Calculated properties

- In-Ga-Zn oxide (amorphous, 1:4:1 metal atomic ratio), O atom (bonded to 2 Ga and 1 Zn; 3.73 Å from the defect) at an O vacancy (charge 0; the missing O was bonded to 1 In and 1 Ga; nearest metals Ga at 1.6 Å, In at 1.7 Å, Ga at 2.8 Å, Zn at 3.0 Å and Ga at 3.7 Å): LAK on r2SCAN geometries (remark: such values missed their lab check; a learned potential made the glass) ¹⁷O NMR quadrupolar coupling parameter C_Q 4.37 MHz
- amorphous InGaZnO4, In atom (with a share of the trapped electrons; neighbours O at 2.06, 2.22, 2.28 and 2.31 Å; nearest metal Ga at 2.62 Å; 1.58 Å from the defect) at an O vacancy (charge 0; the missing O was bonded to 2 In and 2 Ga; nearest metals In at 1.6 Å, Ga at 2.0 Å, Ga at 2.4 Å, In at 2.6 Å and Zn at 2.9 Å): r²SCAN (remark: not checked against measurements; a learned potential made the glass; with the core hole its sign may differ) In 1s binding energy shift in the initial-state approximation, relative to the In mean in the pristine film 0.32 eV, initial-state contribution to the In 1s binding energy shift, referenced to the same atom with no defect present 0.28 eV
- aqueous-phase reaction in which HO2⁻ oxidizes the Ge-Ge bond of the germanium model cluster GeH(GeH3)(OH)-GeH3, +3 explicit H2O, 1 M etchant, 1-step oxidation: ωB97M-V/C-PCM//B3LYP-D4 (remark: this method missed its lab check; the change with temperature is unreliable; ωB97M-V's barriers for Ge and SiGe are far above those from measured etch rates) per-bond log10 TST rate (rate in s⁻¹) for 1 M etchant at T = 80 °C 1.4
- single gas-phase pair of neutral Mg and Os atoms, state: lowest found, energy reference: free atoms: scalar-relativistic MP2 (remark: not checked against measurements; lacks spin-orbit coupling, which matters here) V(r = 1.6 Å) 8.857 eV, V(r = 1.8 Å) 3.701 eV, V(r = 2 Å) 1.188 eV, V(r = 2.2 Å) -0.102 eV, V(r = 2.4 Å) -0.582 eV
- hydroxylated α-Al2O3(0001) surface with 15.3 bridging OH groups per nm², surface O atom (bonded to 4 Al; 2.2 Å below the surface's top heavy atom; one of 21 alike): HSE06 ΔSCF on r2SCAN+rVV10 geometries O 1s core-electron binding energy (CEBE) relative to vacuum after calibration to a single measured line 534.39 eV
- Lu5Ge3C (P63/mcm, no. 193), relaxed using the r2SCAN functional: PBEsol + Boltzmann transport with a constant mean free path (remark: the same calculation in r2SCAN missed its lab check; so anisotropic that a polycrystal's value can lie far from the mean) Hall carrier concentration n_H at 295 K (from the magnitude of the mean R_H) 1.38 ×10²² cm⁻³, Hall mobility per nm of mean free path at 295 K 1.80 cm2/V·s
- β-Ga2O3(010) slab with a fluorinated surface holding 11.6 F per nm², ligand transfer F* + BCl3 → Cl* + BFCl2, which hands Cl to a top Ga atom (originally bonded to 3 F and 2 O; already with 2 Cl in place of as many F), periodic surface cell, 1.37 nm² in area: rev-vdW-DF2//r2SCAN+rVV10 (remark: not checked against measurements; the surface is metastable, as it has a lower form) E_ads of the reactant prior to reaction (more negative = stronger binding) -0.88 eV
- C14 SrMg2, relaxed using the r2SCAN functional: r²SCAN average carrier speed at the Fermi level 5.34 ×10⁵ m/s